First-principles data

* C₁₂H₁₄Br₂N₂Zn in C2/c, #15: r2SCAN+rVV10 mean Bader charge (N) -1.22 e, mean Bader charge (H) 0.17 e, mean Bader charge (Zn) 1.10 e, mean Bader charge (C) 0.02 e, mean Bader charge (Br) -0.64 e
* Rh₃W in P6₃/mmc, #194: r2SCAN meta-GGA mean Bader charge (W) 1.12 e, mean Bader charge (Rh) -0.37 e
* WRu2Ir in Cmcm: r2SCAN meta-GGA mean Bader charge (W) 1.07 e, mean Bader charge (Ru) -0.15 e, mean Bader charge (Ir) -0.77 e
* GaInOY₄ in Cmcm, #63: r2SCAN meta-GGA mean Bader charge (Y) 1.56 e, mean Bader charge (In) -2.34 e, mean Bader charge (Ga) -2.34 e, mean Bader charge (O) -1.55 e
* Ag₂Ba₂F₂STe in P4mm, #99: r2SCAN meta-GGA mean Bader charge (Ag) 0.22 e, mean Bader charge (Ba) 1.59 e, mean Bader charge (Te) -0.84 e, mean Bader charge (S) -1.07 e, mean Bader charge (F) -0.86 e
* PdP3O9 in P-1: r2SCAN meta-GGA mean Bader charge (Pd) 1.50 e, mean Bader charge (P) 3.87 e, mean Bader charge (O) -1.46 e
* BaLa₃Mn₄O₁₂ in Pmm2, #25: r2SCAN+U mean Bader charge (Ba) 1.56 e, mean Bader charge (La) 2.17 e, mean Bader charge (Mn) 1.84 e, mean Bader charge (O) -1.29 e
* AgSb₂Sr₂ in C2/m, #12: r2SCAN+rVV10 mean Bader charge (Sr) 1.41 e, mean Bader charge (Ag) -0.45 e, mean Bader charge (Sb) -1.19 e